At the transition-state theory on r2SCAN+rVV10 level, the reaction Ru(cymene)(chd) → Ru(cymene)* + chd (Ru(cymene)(chd) = (1,3-cyclohexadiene)(p-cymene)ruthenium) on methyl-functionalized amorphous SiO2 (model of SiOCH) with 2.8 Si-CH3/nm² and 1.4 OH/nm² (1.45 nm² cell, gas at 10 Pa) (remark: this method missed its lab check on sticking probabilities; a higher saddle may lie on the way; a lower path may exist; an upper limit; one patch of a glass that a learned potential made; the slab may have a lower form; with estimated vibrations) shows a log₁₀ of the Arrhenius prefactor for the surface reaction starting from the adsorbed state, in s⁻¹, at 250 °C of 12.0 and a log10(k/s⁻¹) from the adsorbed state at 250 °C of -23.7.
According to transition-state theory on r2SCAN+rVV10, the reaction N-H* + Ru(tmm)(CO)3 → N-Ru(CO)3(tmm·H)* (Ru(tmm)(CO)3 = tricarbonyl(trimethylenemethane)ruthenium) at a full inhibitor layer of methanesulfonic acid (bound by MeSO3H + NH2* → CH3SO3* + NH3; 3.4 per nm²) on a-Si3N4 surface bearing 4.3 NH2 groups and 4.3 NH groups per nm² (1.16 nm² cell, gas at 10 Pa) (remark: not checked against measurements; a higher saddle may lie on the way; from a constrained structure, not a true saddle; its edge-sharing tetrahedra may be unusually reactive; one patch of a glass that a learned potential made; the slab has a lower form; the true top may be higher; with estimated vibrations) has a log₁₀ of the Arrhenius prefactor for the surface reaction starting from the adsorbed state, in s⁻¹, at 250 °C of 13.2 and a log10(k/s⁻¹) from the adsorbed state at 250 °C of -13.8.
According to transition-state theory on r2SCAN+rVV10, the reaction O-[C3H9Si]* + WCl5 → O-WCl4* + [C3H9Si]Cl at a full inhibitor layer of (dimethylamino)trimethylsilane (bound by SiMe3(NMe2) + H* → SiC3H9* + C2H7N; 2.7 per nm²), less one molecule per cell, on OH-terminated amorphous Al2O3 (7.2 OH nm⁻²) (1.11 nm² cell, gas at 10 Pa) (remark: not checked against measurements; one patch of a glass that a learned potential made; the slab has a lower form; with estimated vibrations) has a log₁₀ of the Arrhenius prefactor for the surface reaction starting from the adsorbed state, in s⁻¹, at 400 °C of 13.2 and a log10(k/s⁻¹) from the adsorbed state at 400 °C of 0.7.
According to transition-state theory on r2SCAN+rVV10, the reaction [C2H3O2]* + Zr(NMe2)4 → NMe2* + [C2H3O2]Zr(NMe2)3* (Zr(NMe2)4 = tetrakis(dimethylamido)zirconium) at a full inhibitor layer of acetic acid (bound by AcOH → C2H3O2* + ½ H2; 7.4 per nm²), less one molecule per cell, on bare W(110) (1.48 nm² cell, gas at 10 Pa) (remark: not checked against measurements; from a constrained structure, not a true saddle; with estimated vibrations) has a log₁₀ of the Arrhenius prefactor for the surface reaction starting from the adsorbed state, in s⁻¹, at 250 °C of 8.0 and a log10(k/s⁻¹) from the adsorbed state at 250 °C of -37.6.